First-principles data

| crystal | symmetry | system | theory | electron affinity [eV] |
|---|---|---|---|---|
| ZnLiNaSe2 | C2/m | (010) surface, thickness t = 6.1 Å | DFT-HSE06 | 3.11 |